| compound | system | functional | remark | result |
|---|---|---|---|---|
| Cl replacing Si at the NiSi2(111)/TiN(111) coincidence interface (Si-terminated NiSi2, N-terminated TiN) | substituting for Si 1.5 Å from the interface plane, one solute atom per 0.88 nm², matched at 7:12 surface cells, rotated by 10.9°, TiN strained by -2.8% and -2.8% | r2SCAN | not checked against measurements; an idealized interface, with no sites tried inside the TiN | E_seg relative to a substitutional site in bulk NiSi2 (negative if bound) -1.39 eV |
| W substituting for Ni at the Σ5 (210)[001] symmetric tilt grain boundary in fluorite NiSi2 | one solute atom per 1.30 nm² | RPBE | not checked against measurements | energy change on moving the solute from a substitutional site in bulk NiSi2 to the most stable segregation site -1.46 eV |